Calculations on the reaction CHC(O)O* → CC(O)O* + H* on Mo(321) with optB88-vdW//rev-vdW-DF2 (remark: not checked against measurements) yield a surface reaction energy ΔE, each adsorbate in its own cell of -0.54 eV.
Calculations on SiH2OH* dissociation into SiH2* and OH* on Ru(0001) with rev-vdW-DF2 (remark: not checked against measurements; a bond is so stretched that an adsorbate may be little more than its pieces) yield a surface reaction energy ΔE, each adsorbate in its own cell of 0.63 eV.
Calculations on Cu–I bond cleavage in adsorbed CuI on Cu(111), leaving Cu* and I* with rev-vdW-DF2 (remark: this method puts whole depositions too far uphill) yield a surface reaction energy ΔE, each adsorbate in its own cell of 0.04 eV.
With optB88-vdW//rev-vdW-DF2, we obtain for dissociation of adsorbed C2H6 into 2 adsorbed CH3 on the Si-terminated tetragonal MoSi2(112) surface (remark: not checked against measurements) a surface reaction energy ΔE, each adsorbate in its own cell of -1.24 eV.
Calculations on the reaction O-[C4H12NSi]* + Hf(NMe2)4 → O-Hf(NMe2)3* + [C4H12NSi]NMe2* (Hf(NMe2)4 = tetrakis(dimethylamido)hafnium) at a full inhibitor layer of bis(dimethylamino)dimethylsilane (bound by SiMe2(NMe2)2 + H* → SiC4H12N* + C2H7N; 2.0 per nm²), less one molecule per cell, on amorphous TiO2 with 4.1 OH/nm² (1.46 nm² surface unit cell) with HSE06-D3(BJ)//r2SCAN+rVV10 (remark: not checked against measurements; one patch of a glass that a learned potential made) yield a reaction energy from the separated reactants to the adsorbed products of -1.41 eV.
With r2SCAN+rVV10//rev-vdW-DF2, we obtain for the reaction MoO(NH)Cl* → MoONCl* + H* on Mo/N-terminated β-Mo2N(001) (remark: this method puts whole depositions too far uphill) a surface reaction energy ΔE, each adsorbate in its own cell of -0.22 eV.
With r2SCAN+rVV10, we obtain for the reaction [C6H5S]* + Ru(tmm)(CO)3 → [C6H5S]Ru(tmm)(CO)2* + CO (Ru(tmm)(CO)3 = tricarbonyl(trimethylenemethane)ruthenium) at a full inhibitor layer of benzenethiol (bound by PhSH + NH2* → C6H5S* + NH3; 3.4 per nm²), less one molecule per cell, on amorphous Si3N4, surface groups: 4.3 NH2/nm² + 4.3 NH/nm² (1.16 nm² surface unit cell) (remark: not checked against measurements; its edge-sharing tetrahedra may be unusually reactive; one patch of a glass that a learned potential made; the slab has a lower form) a reaction energy from the separated reactants to the adsorbed products of 1.58 eV and a ΔE_r for non-interacting reactants going to non-interacting products of 1.58 eV.
With PBE0-D3(BJ) on r2SCAN+rVV10 geometries, we obtain for the reaction Si-O + HBr → Si-Br + H-O of one molecule with one Si-O bond in organosilicate glass (SiCOH) with two methyl groups to three Si (modelled as Si27C18O45H54) (at one 1.65 Å bond picked for a low transition state, with the attacked Si bonded to 3 O and 1 C, and the leaving O to 2 Si at an angle of 127° to the bond) (remark: the same calculation in r2SCAN+rVV10 missed its lab check on reaction energies; the glass is a bond-switching model) a reaction energy relative to the gas-phase molecule and the pristine glass (negative = exothermic) of 0.05 eV.
With r2SCAN+rVV10//rev-vdW-DF2, we obtain for C2H6* → 2 CH3* on Al-terminated Al3Ti(110) (remark: not checked against measurements) a surface reaction energy ΔE, each adsorbate in its own cell of 0.57 eV.
Calculations on the reaction Sc(N(CH3)2)* → Sc(CH3NCH2)* + H* on Al/Sc-terminated Al3Sc(111) with optB88-vdW//rev-vdW-DF2 (remark: this method puts whole depositions too far uphill) yield a surface reaction energy ΔE, each adsorbate in its own cell of 0.01 eV.
Calculations on the reaction MoCl5 → MoCl4* + Cl* at a full inhibitor layer of bis(dimethylamino)dimethylsilane (bound by SiMe2(NMe2)2 + 2 H* → SiC4H13N* + C2H7N; 2.0 per nm²) on native oxide of tungsten, modeled as amorphous WO3 with 4.1 OH per nm² (1.46 nm² surface unit cell) with r2SCAN+rVV10 (remark: not checked against measurements; a product has no bond to the surface, and might desorb; one patch of a glass that a learned potential made; other bonds change too; the reference layer relaxed to a lower form) yield a reaction energy from the separated reactants to the adsorbed products of -1.15 eV.
With RPBE//rev-vdW-DF2, we obtain for the reaction RhCl3* + Zn* → RhCl2* + ZnCl* on the Rh(111) surface (remark: this method puts whole depositions too far uphill) a surface reaction energy ΔE, each adsorbate in its own cell of -0.55 eV.
Calculations on the reaction Si2Cl6 → Si2Cl5* + Cl* at a full inhibitor layer of (dimethylamino)trimethylsilane (bound by SiMe3(NMe2) → SiC5H14N* + ½ H2; 2.0 per nm²) on bare (110) face of tungsten (1.48 nm² surface unit cell) with rev-vdW-DF2//r2SCAN+rVV10 (remark: not checked against measurements; other bonds change too; the inhibitors move aside, over an unknown barrier) yield a reaction energy from the separated reactants to the adsorbed products of -3.10 eV.
With rev-vdW-DF2, we obtain for the decomposition of adsorbed Al(acac)(N(CH3)2)2 to adsorbed Al(N(CH3)2)2 and adsorbed acetylacetonate on the Al/Ir-terminated (110) surface of IrAl (acac: acetylacetonate) (remark: this method puts whole depositions too far uphill) a surface reaction energy ΔE, each adsorbate in its own cell of 0.19 eV.
Calculations on the reaction [C4H10O3P]* + Mo(cht)(CO)3 → [C4H10O3P]Mo(cht)(CO)2* + CO (Mo(cht)(CO)3 = tricarbonyl(cycloheptatriene)molybdenum) at a full inhibitor layer of butylphosphonic acid (bound by BuPO3H2 + OH* → PC4H10O3* + H2O; 3.4 per nm²), less one molecule per cell, on amorphous SiO2 with 4.1 OH/nm² (1.45 nm² surface unit cell) with ωB97M-V//r2SCAN+rVV10 (remark: not checked against measurements; one patch of a glass that a learned potential made; the slab has a lower form) yield a reaction energy from the separated reactants to the adsorbed products of 0.04 eV.
With r2SCAN+rVV10//rev-vdW-DF2, we obtain for the reaction Al(C2H5)I* → Al(C2H5)* + I* on Al-terminated γ-TiAl(110) (remark: this method puts whole depositions too far uphill; the slab's lower magnetic state isn't used) a surface reaction energy ΔE, each adsorbate in its own cell of 0.03 eV.
With rev-vdW-DF2//r2SCAN+rVV10, we obtain for the reaction Si-H* + aniline → Si-NHPh* + H2 on NH2/H-terminated Si(100)-(2×1) (one of each per dimer, all NH2 on the same side of the dimer row) (1.18 nm² surface unit cell) (remark: not checked against measurements) a reaction energy from the separated reactants to the adsorbed products of -0.56 eV, a ΔE_r for non-interacting reactants going to non-interacting products of -0.52 eV and an E_des of the gaseous product of 0.03 eV.
With optB88-vdW//r2SCAN+rVV10, we obtain for the reaction Mo(C6H6)2 → Mo(C6H6)* + C6H6 at a full inhibitor layer of bis(dimethylamino)dimethylsilane (bound by SiMe2(NMe2)2 + H* → SiC4H12N* + C2H7N; 1.8 per nm²), less one molecule per cell, on amorphous Al2O3 with 7.2 OH/nm² (1.11 nm² surface unit cell) (remark: not checked against measurements; a structure isn't fully relaxed; one patch of a glass that a learned potential made; the slab has a lower form) a ΔE_r for non-interacting reactants going to non-interacting products of 1.53 eV.
With rev-vdW-DF2, we obtain for scission of chemisorbed Ta(CO) into adsorbed Ta and adsorbed CO on Si-terminated TaSi2(10-12) (remark: this method puts whole depositions too far uphill; the surface itself rearranges) a surface reaction energy ΔE, each adsorbate in its own cell of 0.96 eV.
With PBE0-D3(BJ) on r2SCAN+rVV10 geometries, we obtain for the reaction Si-O + H2 → Si-H + H-O of one molecule with one Si-O bond in OSG (SiCOH) with one methyl group per three Si atoms (modeled as Si30C10O55H30) (single site chosen for low product energy, bond length: 1.63 Å, attacked Si coordination: 3 O + 1 C, leaving O coordination: 2 Si, bond angle at that O: 145°) (remark: the same calculation in r2SCAN+rVV10 missed its lab check on reaction energies; the glass is a bond-switching model) a reaction energy relative to the gas-phase molecule and the pristine glass (negative = exothermic) of 0.58 eV.
With HSE06-D3(BJ)//r2SCAN+rVV10, we obtain for the reaction HfI4 → HfI3* + I* (with one of the surface's OH pulled off it and onto the Hf in the product's settled form) on native copper oxide modeled as Cu2O(100) with 5.6 bridging OH nm⁻² (1.43 nm² surface unit cell) (remark: not checked against measurements) an E(adsorbed products) − E(separated reactants), with the surface annealed of -3.33 eV.
Calculations on the reaction Si-CH3 + HCl → Si-Cl + CH4 of one molecule with one Si-CH3 bond in Si22C22O33H66 supercell representing low-k OSG (SiCOH) with one terminal methyl per Si (for one representative 1.84 Å Si–C bond, attacked Si coordinated by 3 O and 1 C, leaving C by 3 H and 1 Si, at 110°, 111° and 112° to the breaking bond) with r2SCAN+rVV10 (remark: this method missed its lab check on reaction energies; the glass is a bond-switching model) yield a reaction energy E_rxn (w.r.t. the isolated molecule and bare glass, by-product outgassed, negative if downhill) of -1.13 eV.
With optB88-vdW//rev-vdW-DF2, we obtain for the reaction Al(Me-amd)(C2H5)* → Al(Me-amd)* + C2H5* on Al-terminated RuAl(100) (Me-amd: N,N'-dimethylacetamidinate) (remark: this method puts whole depositions too far uphill) a surface reaction energy ΔE, each adsorbate in its own cell of 0.27 eV.
With optB88-vdW//rev-vdW-DF2, we obtain for the TaF5 + AlH2 → TaF4 + AlH2F reaction with all species adsorbed on Al-terminated Al3Ta(110) (remark: this method puts whole depositions too far uphill) a surface reaction energy ΔE, each adsorbate in its own cell of -0.77 eV.